Within HSE, the (11-20) surface of Pb2SnSTe2 (P3m1) (8.8 Å film) is found to have a calculated smallest direct gap of 1.689 eV.

The (111) surface of Pu3Ga (Pm-3m) (5.1 Å film) was studied in r²SCAN (remark: not the ground state), where its density of states within about 0.2 eV of the Fermi level equals 1.690 states/eV per atom, its spin polarisation near the Fermi level equals 60.41 % and its largest spin moment on one atom equals 5.648 μB.

Within r2SCAN+D3(BJ), the (110) surface of CdCN2 (I-42d) (6.9 Å film) is found to have an electron affinity of 3.3 eV.

The (001) surface of lithium monoarsenide (No. 14) (9.4 Å film) was studied in PET-MAD-S 1.6 (machine-learned potential), where its surface energy equals 0.3 J/m2.

The (101̄0) surface of CaMg₂S₃ (No. 164) (9.8 Å film) was studied in r²SCAN, where its surface energy equals 1.4 J/m2.

A neutral Sn interstitial in SnSi5 (Cmc21) (36-atom cell, Sn-rich) was studied in WC (remark: doubtful: it includes the strain energy of another functional's geometry), where its defect formation energy equals 1.0 eV.

Sc6In2O (Fm-3m) was studied in GGA-PBEsol, where its lowest optical phonon at the zone centre (negative if imaginary) equals 104.6 cm⁻¹.

Within PBEsol+D3, I replacing S (IS) in NaLiH₂S₂ (No. 5) (1 in 8) (remark: doubtful) is found to have a net spin moment of the cell of 0.333 μB.

Within PBEsol+SOC, the (010) surface of CaSn₂Se₃ (No. 12) (12.7 Å film) (remark: doubtful: it includes the strain energy of another functional's geometry) is found to have a surface energy of 0.5 J/m2.

Ba4Al (I4/m) was studied in r2SCAN+SOC, where its density of states within about 0.4 eV of the Fermi level equals 1.006 states/eV per atom.

Li₂CdSiTeSe₃ (No. 8) was studied in PET-OMAD-S (machine-learned potential), where its energy of formation equals -0.7 eV/atom.

CoPdNi4B2 (Pm) was studied in r²SCAN, where its volume equals 10 Å³/atom.

Within PET-OMat-S (machine-learned potential), the (112̄0) surface of niobium gallium carbide (No. 166) (6.2 Å film) is found to have a surface energy of 2.3 J/m2.

Within HISS+SOC, Ba₄Sr₈Mg₃In (No. 107) is found to have a density of states within about 0.4 eV of the Fermi level of 0.893 states/eV per atom.

Within vdW-DF3-opt2, Ti replacing Ta (TiTa) in Ta₂CoAl₃ (No. 166) (1 in 8) is found to have a substitution energy of 0.0 eV.

The (100) surface of BaCu2Sb2 (P4/nmm) (6.9 Å film) was studied in HISS (remark: doubtful: it includes the strain energy of another functional's geometry), where its surface energy equals 0.6 J/m2.

A (001) film of Ti2Rh3 (about 8 Å thick, with Ni for the outermost Rh) was studied in GGA-PBEsol, where its density of states within about 0.2 eV of the Fermi level equals 1.320 states/eV per atom.

Within WC, a thin (010)-oriented layer of strontium tungstate (about 12 Å thick (on the ordered crystal's own axes)) is found to have an ionization energy of 6.7 eV.

Ta₄W₄Mo₃ (No. 12) was studied in HISS, where its density of states within about 0.4 eV of the Fermi level equals 0.461 states/eV per atom.

MgSn₂Pb₂Se₅ (No. 8) was studied in SevenNet-l3i5 (machine-learned potential), where its shear modulus (Hill average) equals 20.44 GPa, its Young's modulus (Hill average) equals 52.88 GPa, its highest zone-centre vibration of the computed cell equals 186.2 cm⁻¹, its energy of mixing from MgPb4Se5 and MgSn4Se5 in the C2/m structure equals 1.166 meV/atom, its Poisson's ratio (Hill average) equals 0.294 and its longitudinal speed of sound in a polycrystal equals 3.292 km/s.

Na₇Ag₅Sb₄O₁₆ (No. 3) was studied in GGA-PBEsol, where its volume equals 13 Å³/atom.

A neutral interstitial He atom (Heᵢ) in manganese hexafluorotitanate (No. 225) (32-atom cell, from the pure elements) was studied in GGA-PBEsol, where its defect formation energy equals 0.1 eV.

Within SCAN, Sc₆Ge₂N (No. 225) is found to have a density of states within about 0.4 eV of the Fermi level of 0.987 states/eV per atom.

A neutral F vacancy in SrMn2F6 (P-31m) (27-atom cell) was studied in TM, where its net spin moment of the cell equals 29 μB and its largest spin moment on one atom equals 4.570 μB.